First-principles data

crystal & symmetry & system & theory & remark & change in rigid work of separation per Mo atom relative to the pure crystal [eV] & theoretical cohesive strength for rigid-block separation [GPa] & relative shift of the maximum traction from the pure-crystal value [%] \\
\hline
Ru & P63/mmc & brittle cleavage along a (0001) sheet of Mo solutes occupying Ru lattice sites, molybdenum sheet concentration 3.95/nm², equivalent to 1 in every 4 primitive planar cells, neutral supercell, split at an interlayer distance of 2.13 Å & r²SCAN & not checked against measurements & 0.07 & 39.6 & -0.1 \\